## LiIrSn2O6 [R3, no. 146], in the LiIrPb2O6 lattice
HISS results
calculated E_g (direct): 2.513 eV